formula, symmetry, theory, ΔH_f [eV/atom]
TaNaS3, R3c, DFT-PBE, -0.9